| Formula | Symmetry | System | Theory | Remark | Formation enthalpy [eV] |
|---|---|---|---|---|---|
| SnNi4Y2Ge3 | P-4m2 | neutral Ge-on-Ni antisite defect (site 2 of 3), 30-atom cell, from the pure elements | vdW-DF-C09 | doubtful: it includes the strain energy of another functional's geometry | 0.85 |
| CdSnSe2 | P-1 | neutral Sn vacancy (site 1 of 2), 24-atom cell, from the pure elements | r²SCAN | doubtful | 0.54 |
| Hf3B2Bi | P63/mmc | neutral Hf self-interstitial, 36-atom cell, from the pure elements | DFT-LDA | doubtful: it includes the strain energy of another functional's geometry | 4.29 |
| PdV2 | Fd-3m | neutral vacant Pd site, 24-atom cell, V-rich | N12 | doubtful: it includes the strain energy of another functional's geometry | 4.02 |
| La3PdSn3Ge2 | P31m | neutral Sn vacancy, 27-atom cell, from the pure elements | HSE | doubtful: it includes the strain energy of another functional's geometry | 0.81 |
| Cu7Rh | Fm-3m | neutral C interstitial, 32-atom cell, Rh-rich | DFT-LDA | doubtful: it includes the strain energy of another functional's geometry | 1.31 |
| MgYbGe | Pnma | neutral Mg-on-Ge antisite defect, 24-atom cell, from the pure elements | LAK | doubtful: it includes the strain energy of another functional's geometry | 3.01 |
| BiIrSb | P-1 | neutral Ir-on-Sb antisite defect, 36-atom cell, from the pure elements | HSE | - | 3.74 |
| Au2Pt | I4/mmm | neutral Pt self-interstitial, 27-atom cell, Au-rich | GGA-PBEsol | doubtful | 6.59 |
| GaScMg | P31m | neutral vacant Ga site (next to 6 Mg and 3 Sc), 27-atom cell, from the pure elements | r²SCAN | - | 2.03 |
| InCuAg4 | P3m1 | neutral vacant In site, 24-atom cell, from the pure elements | optB88-vdW | doubtful: it includes the strain energy of another functional's geometry | -0.83 |
| NiCo6Ir | P-6m2 | neutral O interstitial, 24-atom cell, from the pure elements | HSE | doubtful: it includes the strain energy of another functional's geometry | -0.08 |